Calculated properties

## AlZr (Cmcm, No. 63), O at a vacancy of Al near Al on Zr's site
RPBE + defect scattering theory results
remark: not checked against measurements; may depend on the cell's size
Δρ0,avg/c in the dilute limit: 80.9 μΩ cm per at.%

## AlCu (C2/m, No. 12), vacancy-H pair (V_Cu–H_i), Cu vacancy on Wyckoff 4i, NN Al at 2.38 Å, β = 125°
PBEsol + defect scattering theory results
remark: not checked against measurements
Δρ0,avg/c in the dilute limit: 5.68 μΩ cm per at.%

## tantalum trialuminide (Al3Ta) (I4/mmm, No. 139), vacancy-C pair (V_Al–C_i), D022-type structure, Al vacancy at 4d
r2SCAN + defect scattering theory results
remark: not checked against measurements; only the initial slope, as a whole at.% may add far less; spin-orbit coupling would change it
Δρ0,avg/c in the dilute limit: 90.2 μΩ cm per at.%
dρ_0,a/dc (c → 0): 83.5 μΩ cm per at.%
c-axis residual resistivity per atomic percent in the dilute limit: 104 μΩ cm per at.%

## Al3Cu2 (P-3m1, No. 164), rearranged defect that replaces one Cu with Cl
PBEsol + defect scattering theory results
remark: not checked against measurements; less reliable, as a host atom has left its site
Δρ0,avg/c in the dilute limit: 31.3 μΩ cm per at.%

## Pt2Al3 (P-3m1), O at a vacancy of Pt near Pt on Al's site, replacing one 1a Al atom
LAK + defect scattering theory results
remark: not checked against measurements
Δρ0,avg/c in the dilute limit: 49.4 μΩ cm per at.%

## Al2Ti (Cmmm), interstitial N next to a vacancy of Al, vacancy on the 2b Al site, with the a axis shorter than b
RPBE + defect scattering theory results
remark: not checked against measurements
Δρ0,avg/c in the dilute limit: 23.3 μΩ cm per at.%

## Al3Ru2 (I4/mmm, No. 139), C at a vacancy of Al near Al on Ru's site
RPBE + defect scattering theory results
remark: not checked against measurements
Δρ0,avg/c in the dilute limit: 47.7 μΩ cm per at.%

## Ni5Al3 (Cmmm), rearranged defect that began as N on Al's site, begun on the 4j Al site, with the a axis shorter than b
RPBE + defect scattering theory results
remark: not checked against measurements; a host atom left its site as it relaxed
Δρ0,avg/c in the dilute limit: 47.7 μΩ cm per at.%